With DFT-r2SCAN, we obtain for ZnPd2Hf [Fm-3m, #225] a wavelength of the reflectance dip of 520 nm and a reflectance at the dip of 29 %. Calculations on AlNiEr [P-62m, #189] with DFT-r2SCAN yield a wavelength of the reflectance dip of 690 nm and a reflectance at the dip of 48 %. Calculations on ZnCoSr2N [P4/mmm, #123] with DFT-r2SCAN yield a wavelength of the reflectance dip of 550 nm and a reflectance at the dip of 38 %. With DFT-r2SCAN, we obtain for CuAcO3 [Pm-3m, #221] a wavelength of the reflectance dip of 420 nm and a reflectance at the dip of 27 %. With DFT-r2SCAN, we obtain for CuPrSb2 [P4/nmm, #129] a wavelength of the reflectance dip of 490 nm and a reflectance at the dip of 45 %. Calculations on NiMgSi3 [Cmmm, #65] with DFT-r2SCAN yield a wavelength of the reflectance dip of 600 nm and a reflectance at the dip of 47 %. With DFT-r2SCAN, we obtain for MoGaAl4 [Cmc21] a wavelength of the reflectance dip of 580 nm and a reflectance at the dip of 52 %. With DFT-r2SCAN, we obtain for WYGe3 [P63/mmc, #194] a wavelength of the reflectance dip of 660 nm and a reflectance at the dip of 46 %. Calculations on Nb5Ta6 [C2/m, #12] with DFT-r2SCAN yield a wavelength of the reflectance dip of 560 nm and a reflectance at the dip of 44 %. With DFT-r2SCAN, we obtain for Ga6NiLa2 [Fm-3m, #225] a wavelength of the reflectance dip of 600 nm and a reflectance at the dip of 57 %. With DFT-r2SCAN, we obtain for ZnRhMnCr [F-43m, #216] a wavelength of the reflectance dip of 460 nm and a reflectance at the dip of 41 %. Calculations on La2Ga3Al5 [Ibam] with DFT-r2SCAN yield a wavelength of the reflectance dip of 510 nm and a reflectance at the dip of 58 %. Calculations on Al3PdSc3Si2 [P-62m, #189] with DFT-r2SCAN yield a wavelength of the reflectance dip of 390 nm and a reflectance at the dip of 46 %. With DFT-r2SCAN, we obtain for GaZrSi [Cmcm, #63] a wavelength of the reflectance dip of 720 nm and a reflectance at the dip of 44 %. Calculations on Y3In2Al2 [C2/m] with DFT-r2SCAN yield a wavelength of the reflectance dip of 420 nm and a reflectance at the dip of 43 %. Calculations on Ga3AuMg3 [C2/m, #12] with DFT-r2SCAN yield a wavelength of the reflectance dip of 560 nm and a reflectance at the dip of 64 %.